MS0 gives orthorhombic La2CP3 (space group Imm2, orthorhombic) a mean density of states in a window of roughly ±0.2 eV centred on EF of 0.372 states/eV per atom.
GGA-PBEsol predicts that HfZrTiN3 (space group P63mc) has a bulk modulus of 273 GPa.
HSE predicts that tetragonal Cr2LuSi2 (space group I4/mmm, tetragonal) has a mean density of states in a window of roughly ±0.2 eV centred on EF of 0.261 states/eV per atom and a highest spin moment of any atom of 3.469 μB.
r2SCAN+rVV10 gives RuNiZn2 (space group P4/mmm) (on the lattice of FeNiZn2) a calculated energy band gap of 0.00 eV.
GFN1-xTB (tight binding) gives tetragonal B2NP (space group P-4m2, tetragonal) a bulk modulus of 241 GPa.
EAM (force field) gives tetragonal Au6PdAl (space group I4/mmm, tetragonal) a bulk modulus of 154 GPa.
HSE gives tetragonal Zn2Cu2La (space group I4/mmm, tetragonal) (+3% equibiaxial strain in (110)) an average volume per atom of 19.2 Å³ per atom.
GGA-PBEsol gives cubic PtGeS (space group P2_13, cubic) a formation energy of -0.66 eV per atom.
GGA-PBEsol predicts that rhombohedral YCsSe2 (space group R-3m, rhombohedral) has a Debye temperature ΘD from the average sound velocity of 225.1 K.
GGA-PBEsol predicts that tetragonal AuLa3 (space group P4/mmm, tetragonal) has a direction-averaged ρλ of 10.66 10⁻¹⁶ Ω m², an in-plane ρ0 × λ (⊥ c) of 9.434 10⁻¹⁶ Ω m², a ρ0 × λ (∥ c) of 14.42 10⁻¹⁶ Ω m², a ν_VRH of 0.280, a polycrystalline longitudinal sound velocity of 2.683 km/s and a S-wave velocity of the polycrystalline material of 1.482 km/s.
r²SCAN predicts that YAlF6 (space group Fm-3m) (+1.5% biaxial strain in the (001) plane) has an εs of 5.3.
r2SCAN+D4 predicts that tetragonal ordered AlP0.4As0.6 (space group I-4m2, tetragonal) has a formation energy of -0.66 eV per atom.
DFT-LDA gives monoclinic GaAlTe3 (space group Cc, monoclinic) a bulk modulus of 31 GPa.
HSE predicts that ZnMoO4 (space group P2/c) has a calculated lowest direct bandgap of 3.772 eV. Measurements on it find a band gap of 3.22 eV (wolframite).
GGA-PBEsol predicts that orthorhombic Ag3Zn (space group Pmmm, orthorhombic) (in the MgAg3 lattice) has an electron-phonon resistivity at 300 K of 5.2 μΩ-cm.
HSEsol predicts that Pb4Se3Te (space group C2/m) has a highest Γ-point phonon frequency of the simulation cell of 138.0 cm⁻¹.
HSE gives LaAuCu4 (space group F-43m) (remark: without LO-TO splitting) a highest Γ-point phonon frequency of 230 cm⁻¹.
DFT-LDA predicts that trigonal ordered Ba0.5Ca0.5CuP (space group P-3m1, trigonal) has a calculated energy band gap of 0.00 eV.
HSE predicts that triclinic InZn3AgSe5 (space group P1, triclinic) (in the AgZn3InS5 lattice) (remark: doubtful: a control may not isolate what it is meant to, or may not be quite as described) has a calculated energy band gap of 2.22 eV.
rVV10 predicts that CaThIBr5 (space group P1) (remark: doubtful) has a reciprocal of the direction-averaged inverse hole effective mass of 2.828 m_0.
HSE predicts that rhombohedral BAl3PSb3 (space group R3m, rhombohedral) has a mean density of states in a window of roughly ±0.2 eV centred on EF of 0.060 states/eV per atom.
r²SCAN gives tetragonal CoV2 (space group I4/mcm, tetragonal) (remark: without LO-TO splitting) a highest Γ-point phonon frequency of 380 cm⁻¹.
r²SCAN predicts that Pt4AgTiCu4 (space group Pmmm) has an average distance between Ti and its 12 nearest neighbours of 2.733 Å.
r2SCAN+rVV10 predicts that hexagonal boron nitride (space group P-6m2, hexagonal) has a ρ_calc of 2.357 g/cc, a nearest-neighbor distance averaged over all atoms of 1.445 Å, an a of 2.502 Å, a c-axis length of 6.449 Å and a minimum nearest-neighbour distance for B of 1.445 Å. As measured, it has a = 2.504, c = 6.661 Å (α, hexagonal). As measured, BN (phase not stated) has a density of 2.25 g/cm³ (ceramic, 0 to 5% porosity).